Simulation summary

When gaseous Ru(acac)2(CO)2 (name: bis(acetylacetonato)dicarbonylruthenium) is calculated with binary-encounter-Bethe (BEB) theory on G0W0 levels//ωB97X-D3(BJ) (remark: not checked against measurements), the σ_ion (total, electron impact, 50 eV) is 41.0 Å², the σ_ion (total, electron impact, 70 eV) is 44.3 Å², the σ_ion (total, electron impact, 100 eV) is 44.0 Å², the σ_ion (total, electron impact, 200 eV) is 36.0 Å², the σ_ion (total, electron impact, 500 eV) is 21.7 Å² and the σ_ion (total, electron impact, 1000 eV) is 13.3 Å². When gaseous Hf(MeCp)Me(OMe) (name: methoxo(methyl)(methylcyclopentadienyl)hafnium) is calculated with binary-encounter-Bethe (BEB) theory on G0W0 levels//ωB97X-D3(BJ) (remark: not checked against measurements), the σ_ion (total, electron impact, 50 eV) is 28.0 Å², the σ_ion (total, electron impact, 70 eV) is 29.1 Å², the σ_ion (total, electron impact, 100 eV) is 28.0 Å², the σ_ion (total, electron impact, 200 eV) is 22.0 Å², the σ_ion (total, electron impact, 500 eV) is 12.8 Å² and the σ_ion (total, electron impact, 1000 eV) is 7.74 Å². When gaseous Sn(NEtMe)3 (name: tris(ethylmethylamido)tin) is calculated with binary-encounter-Bethe (BEB) theory on G0W0 levels//ωB97X-D3(BJ) (remark: not checked against measurements), the σ_ion (total, electron impact, 50 eV) is 38.5 Å², the σ_ion (total, electron impact, 70 eV) is 40.2 Å², the σ_ion (total, electron impact, 100 eV) is 38.6 Å², the σ_ion (total, electron impact, 200 eV) is 30.1 Å², the σ_ion (total, electron impact, 500 eV) is 17.4 Å² and the σ_ion (total, electron impact, 1000 eV) is 10.5 Å². We ran binary-encounter-Bethe (BEB) theory on G0W0 levels//ωB97X-D3(BJ) on gaseous W(CO)4(py) (name: tetracarbonyl(pyridine)tungsten) (remark: not checked against measurements) and found that its σ_ion (total, electron impact, 50 eV) is 30.1 Å², its σ_ion (total, electron impact, 70 eV) is 32.3 Å², its σ_ion (total, electron impact, 100 eV) is 31.9 Å², its σ_ion (total, electron impact, 200 eV) is 26.0 Å², its σ_ion (total, electron impact, 500 eV) is 15.6 Å² and its σ_ion (total, electron impact, 1000 eV) is 9.55 Å². We ran binary-encounter-Bethe (BEB) theory on G0W0 levels//ωB97X-D3(BJ) on gaseous Al(NMe2)2 (name: bis(dimethylamido)aluminium) (remark: not checked against measurements) and found that its σ_ion (total, electron impact, 50 eV) is 20.1 Å², its σ_ion (total, electron impact, 70 eV) is 20.9 Å², its σ_ion (total, electron impact, 100 eV) is 20.0 Å², its σ_ion (total, electron impact, 200 eV) is 15.6 Å², its σ_ion (total, electron impact, 500 eV) is 9.02 Å² and its σ_ion (total, electron impact, 1000 eV) is 5.43 Å². When gaseous CrH (name: chromium monohydride) is calculated with binary-encounter-Bethe (BEB) theory on G0W0 levels//ωB97X-D3(BJ) (remark: not checked against measurements), the σ_ion (total, electron impact, 50 eV) is 5.43 Å², the σ_ion (total, electron impact, 70 eV) is 5.61 Å², the σ_ion (total, electron impact, 100 eV) is 5.49 Å², the σ_ion (total, electron impact, 200 eV) is 4.56 Å², the σ_ion (total, electron impact, 500 eV) is 2.86 Å² and the σ_ion (total, electron impact, 1000 eV) is 1.79 Å². We ran binary-encounter-Bethe (BEB) theory on G0W0 levels//ωB97X-D3(BJ) on gaseous Ti(OEt) (name: ethoxotitanium) (remark: not checked against measurements; a ground state's spin is unsure) and found that its σ_ion (total, electron impact, 50 eV) is 12.7 Å², its σ_ion (total, electron impact, 70 eV) is 13.3 Å², its σ_ion (total, electron impact, 100 eV) is 12.9 Å², its σ_ion (total, electron impact, 200 eV) is 10.3 Å², its σ_ion (total, electron impact, 500 eV) is 6.12 Å² and its σ_ion (total, electron impact, 1000 eV) is 3.74 Å². When gaseous HfCp2 (name: bis(cyclopentadienyl)hafnium) is calculated with binary-encounter-Bethe (BEB) theory on G0W0 levels//ωB97X-D3(BJ) (remark: not checked against measurements; a ground state's spin is unsure), the σ_ion (total, electron impact, 50 eV) is 30.6 Å², the σ_ion (total, electron impact, 70 eV) is 31.3 Å², the σ_ion (total, electron impact, 100 eV) is 29.8 Å², the σ_ion (total, electron impact, 200 eV) is 23.0 Å², the σ_ion (total, electron impact, 500 eV) is 13.2 Å² and the σ_ion (total, electron impact, 1000 eV) is 7.96 Å². We ran binary-encounter-Bethe (BEB) theory on G0W0 levels//ωB97X-D3(BJ) on gaseous SnH2(iPr) (name: dihydrido(isopropyl)tin) (remark: not checked against measurements) and found that its σ_ion (total, electron impact, 50 eV) is 14.1 Å², its σ_ion (total, electron impact, 70 eV) is 14.4 Å², its σ_ion (total, electron impact, 100 eV) is 13.5 Å², its σ_ion (total, electron impact, 200 eV) is 10.2 Å², its σ_ion (total, electron impact, 500 eV) is 5.76 Å² and its σ_ion (total, electron impact, 1000 eV) is 3.44 Å². When gaseous Ru(CO)3(N2) (name: tricarbonyl(dinitrogen)ruthenium) is calculated with binary-encounter-Bethe (BEB) theory on G0W0 levels//ωB97X-D3(BJ) (remark: not checked against measurements), the σ_ion (total, electron impact, 50 eV) is 16.7 Å², the σ_ion (total, electron impact, 70 eV) is 18.2 Å², the σ_ion (total, electron impact, 100 eV) is 18.3 Å², the σ_ion (total, electron impact, 200 eV) is 15.4 Å², the σ_ion (total, electron impact, 500 eV) is 9.51 Å² and the σ_ion (total, electron impact, 1000 eV) is 5.89 Å². When gaseous SiI (name: iodosilylidyne radical) is calculated with binary-encounter-Bethe (BEB) theory on G0W0 levels//ωB97X-D3(BJ) (remark: not checked against measurements), the σ_ion (total, electron impact, 50 eV) is 10.0 Å², the σ_ion (total, electron impact, 70 eV) is 9.58 Å², the σ_ion (total, electron impact, 100 eV) is 8.57 Å², the σ_ion (total, electron impact, 200 eV) is 6.03 Å², the σ_ion (total, electron impact, 500 eV) is 3.23 Å² and the σ_ion (total, electron impact, 1000 eV) is 1.89 Å². We ran binary-encounter-Bethe (BEB) theory on G0W0 levels//ωB97X-D3(BJ) on gaseous Ru(Me-amd)(CO) (name: carbonyl(N,N'-dimethylacetamidinato)ruthenium) (remark: not checked against measurements) and found that its σ_ion (total, electron impact, 50 eV) is 25.5 Å², its σ_ion (total, electron impact, 70 eV) is 26.9 Å², its σ_ion (total, electron impact, 100 eV) is 26.3 Å², its σ_ion (total, electron impact, 200 eV) is 21.1 Å², its σ_ion (total, electron impact, 500 eV) is 12.5 Å² and its σ_ion (total, electron impact, 1000 eV) is 7.63 Å². We ran binary-encounter-Bethe (BEB) theory on G0W0 levels//ωB97X-D3(BJ) on gaseous Cu(nacnac)(NH3) (name: ammine(N,N'-dimethyl-2,4-pentanediiminato)copper) (remark: not checked against measurements) and found that its σ_ion (total, electron impact, 50 eV) is 31.8 Å², its σ_ion (total, electron impact, 70 eV) is 33.8 Å², its σ_ion (total, electron impact, 100 eV) is 33.3 Å², its σ_ion (total, electron impact, 200 eV) is 27.5 Å², its σ_ion (total, electron impact, 500 eV) is 17.0 Å² and its σ_ion (total, electron impact, 1000 eV) is 10.6 Å². When gaseous Ru(C6H6) (name: (benzene)ruthenium) is calculated with binary-encounter-Bethe (BEB) theory on G0W0 levels//ωB97X-D3(BJ) (remark: not checked against measurements), the σ_ion (total, electron impact, 50 eV) is 23.3 Å², the σ_ion (total, electron impact, 70 eV) is 24.0 Å², the σ_ion (total, electron impact, 100 eV) is 23.0 Å², the σ_ion (total, electron impact, 200 eV) is 18.0 Å², the σ_ion (total, electron impact, 500 eV) is 10.5 Å² and the σ_ion (total, electron impact, 1000 eV) is 6.35 Å². We ran binary-encounter-Bethe (BEB) theory on G0W0 levels//ωB97X-D3(BJ) on gaseous SiH(OEt)2 (name: diethoxohydridosilicon) (remark: not checked against measurements) and found that its σ_ion (total, electron impact, 50 eV) is 17.4 Å², its σ_ion (total, electron impact, 70 eV) is 18.6 Å², its σ_ion (total, electron impact, 100 eV) is 18.2 Å², its σ_ion (total, electron impact, 200 eV) is 14.6 Å², its σ_ion (total, electron impact, 500 eV) is 8.62 Å² and its σ_ion (total, electron impact, 1000 eV) is 5.24 Å². We ran binary-encounter-Bethe (BEB) theory on G0W0 levels//ωB97X-D3(BJ) on gaseous Nb(NtBu)H2 (name: (tert-butylimido)dihydridoniobium) (remark: not checked against measurements) and found that its σ_ion (total, electron impact, 50 eV) is 20.2 Å², its σ_ion (total, electron impact, 70 eV) is 21.0 Å², its σ_ion (total, electron impact, 100 eV) is 20.1 Å², its σ_ion (total, electron impact, 200 eV) is 15.7 Å², its σ_ion (total, electron impact, 500 eV) is 9.10 Å² and its σ_ion (total, electron impact, 1000 eV) is 5.49 Å².